First-principles data

formula  case  theory  remark  result
β-Ga2O3(-201) capped with amorphous Al2O3  Al atom (bonded to 2 F at 1.78 to 1.92 Å and 3 O at 1.78 to 1.83 Å; bonded to the added F; 0.6 Å into the amorphous Al2O3 from the interface) at an O vacancy with added 2 F (charge 0; 0.9 Å into the amorphous Al2O3 from the interface) in a stack  PBEsol ΔSCF on HSE06 geometries  atoms' shifts narrowly missed their lab check; one small model of the interface; the glass has partly ordered; the frozen core made Al's shifts 12% off in test molecules  EB − ⟨EB⟩ for Al 2p (average taken inside the amorphous Al2O3 without the defect) 0.46 eV; aluminum 2p chemical shift excluding final-state screening, referred to the average photoemission line inside the amorphous Al2O3 film without the defect 0.46 eV; final-state relaxation component of the aluminum 2p photoemission shift from the average line inside the amorphous Al2O3 before the defect is introduced 0.00 eV
non-crystalline Al2O3 on top of a single MoS2 monolayer  Al atom (bonded to 4 O at 1.81 to 1.85 Å and 1 F at 2.04 Å; bonded to the added F; 3.0 Å into the amorphous Al2O3 from the interface) at an O dangling bond (backed by two Al) with F in place of the O (charge 0; 2.0 Å into the amorphous Al2O3 from the interface) in a stack  r²SCAN ΔSCF on HSE06+D3(BJ) geometries  atoms' shifts narrowly missed their lab check; one small model of the interface; the frozen core made Al's shifts 12% off in test molecules  Al 2p core-level shift relative to the same atom in the defect-free structure 0.27 eV